Task: estimate the r²SCAN+DMFT at 600 K, paramagnetic result for alpha-Cu3As2O8 in P2_1/c.
Answer: largest equal-time local moment along one axis in DMFT 0.94 Bohr magnetons and DMFT long-time local moment along one axis in the paramagnetic state, maximum over sites 0.87 Bohr magnetons